Task: estimate the r2SCAN molecular dynamics result for the recoil ejection of CuH from the surface of (110) surface of copper, initially bare, with 1.4 hydrogen atoms added per square nanometer (CuH with its shared ligands kicked outward normal to the surface, its Cu bonded to 7 surface Cu atoms and its H atoms making 2 bonds to surface Cu, Cu 0.51 Å under the uppermost atom, 0.72 nm², 0 K, one run at 4.787 eV recoil).
Answer: magnetic moment within the CuH's atomic spheres (at 13.99 fs) 0.00 μB, magnetic moment within the CuH's atomic spheres (at 29.39 fs) 0.00 μB, magnetic moment within the CuH's atomic spheres (at 44.79 fs) 0.00 μB, magnetic moment within the CuH's atomic spheres (at 64.16 fs) 0.00 μB, magnetic moment within the CuH's atomic spheres (at 88.36 fs) 0.00 μB and magnetic moment within the CuH's atomic spheres (at 115.86 fs) 0.00 μB